Crystal & Space group & Case & Method & Remark & Result \\
\hline
gaseous Sb(SMe)3 & - & name: tris(methanethiolato)antimony & ωB97X-D3(BJ) & - & vibrational zero-point energy 3.223 eV \\
Ru(dmbd)(CO)3* → Ru(CH3C(CH)C(CH2)CH3)(CO)3* + H* on Ru(0001) + 3.8 NH/nm² & - & 1.59 nm² cell, dmbd: 2,3-dimethylbutadiene & harmonic transition-state theory on optB88-vdW//rev-vdW-DF2 & the same calculation in rev-vdW-DF2 missed its lab check on clean surfaces' barriers; a ligand is bound by another atom than usual; DFT didn't follow the whole path; may be too fast, as any rise to the separated fragments isn't counted & decadic logarithm of the forward rate coefficient in s⁻¹ at 200 °C 8.4; decadic logarithm of the forward rate coefficient in s⁻¹ at 300 °C 9.3; decadic logarithm of the forward rate coefficient in s⁻¹ at 400 °C 10.0 \\
W & No. 229 & Ru impurity on the (110) surface, unreconstructed vicinal (5 4 -1) surface, steps along [1-11], terrace width 11.6 Å, one Ru per 8.2 Å of step length, Ru substituting for a surface-layer W atom at the foot of the step & DFT-PBEsol & - & local magnetic moment on Ru 0.0 μB \\
LiAl & No. 227 & missing lithium atom next to the nitrogen interstitial & DFT-r2SCAN & only metastable, as the same atoms are lower as a pair & ΔV_rel, 256-site supercell 0.1 Å³; minimum interatomic distance between the defect atom and Al 1.86 Å; N defect to vacant-site-center distance 1.64 Å \\
amorphous In-Zn-O with In:Zn = 2:1 & - & In atom (bonded to 5 O; to 6 O without the defect; 2.46 Å from the defect) at an O vacancy (charge 0; the missing O was bonded to 4 In; nearest metals In at 1.7 Å, In at 2.4 Å, In at 2.5 Å, In at 2.8 Å and Zn at 3.7 Å) & LAK on r2SCAN geometries & such values missed their lab check, which had only other elements; a learned potential made the glass; includes a lasting rearrangement of the glass & C_Q (e²qQ/h) of ¹¹⁵In 282 MHz \\
zinc blende GaAs & - & gallium on the arsenic site next to boron at the gallium position, charge -1, spin 1/2, about Cs symmetry, nucleus: As with 4 Ga at 2.45 to 2.46 Å, 4.1 Å from the atom with the most spin, mean of 2 alike & DFT-HSE06 & the isotropic part lacks core polarization; in a test radical the isotropic part was over 25% off the all-electron value & ⁷⁵As isotropic hyperfine coupling constant a_iso 13.2 MHz; axial component T of the As-75 hyperfine tensor (A∥ = a_iso + 2T) 6.92 MHz \\
amorphous In-Ga-Zn oxide (In:Ga:Zn = 3:1:1) & - & In atom (bonded to 5 O; 3.92 Å from the defect) at an O vacancy holding two H (charge 0; as two H on metals; the missing O was bonded to 3 In and 1 Zn; nearest metals In at 2.1 Å, In at 2.1 Å, Zn at 2.3 Å, In at 2.5 Å and Zn at 2.9 Å) & DFT-r2SCAN & such values missed their lab check, which had only other elements; a learned potential made the glass & C_Q (e²qQ/h) of ¹¹⁵In 398 MHz; asymmetry parameter of the nuclear quadrupole interaction 0.66 \\
clean β-Si3N4(0001) surface & - & surface Si atom (bonded to 3 N, and to C of the adsorbate; 0.2 Å below the adsorbate-free surface's top heavy atom; one of 2 alike) beside adsorbed MgCp2 (with a ligand detached from its metal), adsorption density 0.67 nm⁻² & r2SCAN on r2SCAN+rVV10 geometries & the surface is metastable, as it has a lower form; partly dissociated, with a bond stretched by over 18%; at best metastable, as a reacted form is lower & initial-state Bader charge of Si (no core hole) 2.96 e; atoms-in-molecules (AIM) charge on Si with the core vacancy present and its charge counted 2.58 e; max–min spread in initial-state Si 2p3/2 chemical shifts among like atoms 0.06 eV \\
Si(100)-(2×1):Br with one Br per dimer Si atom & - & one impact of a neutral 25 eV Cl atom, at normal incidence onto a 0 K slab, aimed 0.1 Å from the highest Si, flight line 0.77 Å from Br (2.1 Å above the top) and 0.10 Å from Si (at the top), depth below the top host atom, heights above it negative & r2SCAN molecular dynamics & one trajectory, not a mean & slab kinetic energy at 0.8 fs 0.00 eV; slab kinetic energy at 6.1 fs 0.00 eV; slab kinetic energy at 11.5 fs 0.00 eV; slab kinetic energy at 16.9 fs 0.01 eV; slab kinetic energy at 22.9 fs 1.20 eV; slab kinetic energy at 25.2 fs 4.09 eV \\
antipolar orthorhombic (Pbca) HfO2 with Ti on 6.25% of the cation sites & - & clamped to the polar phase's (001) plane at 0% biaxial strain, in its own lowest orientation, one quasi-random Hf30Ti2O64 cell & HSE06 on r2SCAN+rVV10 geometries & not checked against measurements & relative energy with respect to the ferroelectric Pca2_1 film -6.3 meV per formula unit \\
complex of one nitrogen vacancy and 2 hydrogen atoms near the interface of Si2N2O on Si(001) & - & 0.2 angstroms inside the silicon from interface 1 & HISS & one site in one model; not checked against measurements & energy required to remove 2 H as free atoms, with the charge staying at 0 5.12 eV; energy required to remove 2 H as free atoms, with the charge staying at -1 4.83 eV; binding energy vs. 2 free H atoms (bound if > 0), Fermi energy at the conduction-band minimum of Si 4.83 eV \\
free-standing Hf0.5Zr0.5O2 slab (parent phase: polar orthorhombic Pca21, orientation: (011), cation layers: 8) & - & P ∥ c, alternating Hf/Zr planes, ε_biaxial = +1.5%, clean & r2SCAN+rVV10 & not checked against measurements; it may have no barrier to the lower form; only metastable & ⟨M–O⟩ bond length of 2-coordinated O at the negative polar (P⁻) termination 2.01 Å; ⟨q_Bader⟩ of O bound to 2 cations at the P− face -1.25 e; ⟨M–O⟩ bond length of 3-coordinated O at the negative polar (P⁻) termination 2.13 Å; ⟨q_Bader⟩ of O bound to 3 cations at the P− face -1.32 e \\
[SiO2(OH)2]²⁻(aq) + C9H7NO(aq) ⇌ [SiO2(C9H6NO)(OH)]²⁻(aq) + H2O & - & ligand, in any protonation state: 8-hydroxyquinolinate & DLPNO-CCSD(T)/CBS//B3LYP-D4 plus ωB97M-V/SMD solvation with no outer waters & not checked against measurements, and ωB97M-V/SMD's mean absolute error on binding constants is 9.3 log units & common logarithm of the reaction equilibrium constant at 25 °C -2.4 \\
TaN & No. 189 & gallium diffusion via vacancies, Ta sublattice, paired with V_Ta, rich limits at the elemental references or the onset of spontaneous vacancy formation, other compounds not considered & optB86b-vdW on r2SCAN geometries & the same calculation in r2SCAN missed its lab check; may not be converged with the cell's size; diffusion in real samples may be far faster & Ta-rich activation energy for diffusion via equilibrium vacancies 7.36 eV; N-rich activation energy for diffusion via equilibrium vacancies 4.68 eV \\
amorphous InGaZnO_x (In/Ga/Zn molar ratio 1/2/1) & - & O atom (bonded to 2 In and 2 Ga; 3.47 Å from the defect) at an O vacancy with one H 3.9 Å away (charge -1; as H on metal; the missing O was bonded to 1 In, 2 Ga and 1 Zn; the metals nearest to the vacant site are Ga at 1.8 Å, In at 2.0 Å, In at 2.2 Å, Zn at 2.5 Å and In at 3.2 Å) & DFT-r2SCAN & such values missed their lab check; a learned potential made the glass; the structure isn't a minimum in HSE06; metals trap two of the electrons, and in HSE06 such forms are almost never as stable as charge +1; the sign means little, as η is near 1 & ¹⁷O NMR quadrupolar coupling parameter C_Q 2.82 MHz; asymmetry parameter of the nuclear quadrupole interaction 0.92 \\
the first transition state in the aqueous cleavage of the Ta-O bond of TaO(OH)2-OTaO(OH)2 (a cluster model of Ta2O5) by F⁻ & - & no further explicit waters, etchant at 1 mol/L, a path on which the metal first binds the new group; at this point: Ta-F forms & ωB97M-V/SMD//B3LYP-D4 & - & Ta-O Wiberg bond order (bond to the leaving group) 0.84; IAO-derived charge of the tantalum center 1.98 e; net atomic charge of the leaving O from IAO population analysis -0.84 e; Wiberg index of the developing Ta···F bond 0.07 \\
alpha-quartz SiO2 & No. 154 & nitrogen at the oxygen position next to hafnium at the silicon position, spin-1 center in the +1 charge state, symmetry close to C1 & DD-PBE0 on HSE06 geometries & such values missed their lab check; not corrected for spin contamination & DSS 53466 MHz; unsigned ZFS E value (electron spin dipolar term only) 163 MHz \\
PH* → H* + P* on Al/Ru-terminated RuAl(110) & - & - & rev-vdW-DF2 & this method missed its lab check & activation barrier relative to the adsorbed reactant 0.31 eV \\
SiH3Cl/NiSi(111) (Ni/Si termination, acac precoverage 1.9 × 10¹⁴ cm⁻²) & - & 1.54 nm² cell, acac: acetylacetonate & rev-vdW-DF2 & this method missed its lab check on clean surfaces; the clean surface's cell may differ in width & adsorption energy difference from the bare surface (positive if weaker) -0.11 eV \\
SiO2 on Si0.5Ge0.5(001) strained to Si & - & Si dangling bond (backed by two Si and one Ge, a centre of the Pb family) near the interface, 0.9 Å into the Si0.5Ge0.5 from interface 1, total charge 0, reaction: Si• + NH3 → Si-NH2 + H & HISS & one path at one site in one model; the bonds that change differ from those named; the released atom ends up bonded, not free; may include a change elsewhere in the stack; the products have a lower arrangement; not checked against measurements & back-reaction barrier, Eb,rev 0.80 eV \\
gaseous Sn(OH)4 & - & name: tetrahydroxotin & binary-encounter-Bethe (BEB) theory on G0W0 levels//ωB97X-D3(BJ) & not checked against measurements & peak position of the electron-impact ionization cross section 88 eV \\
dissociation step *Mo(C6H6)2 → *Mo(C6H6) + *C6H6 on O/Mo(321) with 10.8 O atoms per nm² already on the surface & - & in-plane cell area 1.67 nm² & harmonic transition-state theory on rev-vdW-DF2 & this method missed its lab check on clean surfaces' barriers; includes a transfer of charge that depends on the cell, and is probably overstated; an adsorbed state may be short-lived; it may split as it lands; the barrier may be far too high, as the top wasn't joined to the reactant; no saddle, as the path falls straight to the products; may be too fast, as any rise to the separated fragments isn't counted & decadic logarithm of the forward rate coefficient in s⁻¹ at 200 °C -11.6; decadic logarithm of the forward rate coefficient in s⁻¹ at 300 °C -7.3; decadic logarithm of the forward rate coefficient in s⁻¹ at 400 °C -4.4 \\
α-Al2O3 & R-3c & Ge on Al's site next to Y on Al's site, charge +1, atom: Ge with 6 O at 1.87 to 1.94 Å, part of the defect & DFT-r2SCAN & - & ground-state partial charge on germanium from Bader analysis 2.52 e \\
Rh & No. 225 & substitutional-interstitial Cl-O pair (Cl on the Rh site), 108-site cell, 2.30 Å separation, no common host neighbours, O with 3 Rh neighbours & DFT-r2SCAN & - & shortest O-Rh interatomic distance 1.89 Å \\